DFT results

DFT-HSE06 predicts that silicon on the nickel site (SiNi) (site 2 of 2) in calcium nickel oxide CaNi₄O₈ (space group R3̄m) (1/8 substitution) has an average DOS within approximately ±0.4 eV of the Fermi level of 0.002 states/eV per atom, a net spin magnetization integrated over the cell of 4 μB and a largest on-site spin moment of 1.729 μB.